Simulation summary

Task: estimate the rev-vdW-DF2 result for adsorbed C2H4 on bare Ni(111) (associative (non-dissociative) adsorption at 1.20 nm⁻²).
Answer: shortest bond from adsorbate C to surface Ni 1.97 Å